Simulation summary

Within r²SCAN, Ni3Zn (P4/mmm) is found to have a magnetization M of 0.4 μB/atom.
Hf2TiV (F-43m) was studied in AM05, where its formation energy from the elements equals 0.2 eV/atom.
As4BaCo2Rh2Sr (C222) was studied in AM05 (remark: doubtful: it includes the strain energy of another functional's geometry), where its energy of mixing ΔE_mix (reference states: SrRhCoAs2 and BaRhCoAs2, both in space group I-4m2) equals 4.832 meV per atom.
MgHg4STe4 (I-4m2) was studied in r2SCAN+D4, where its atomic volume equals 33 Å³ per atom.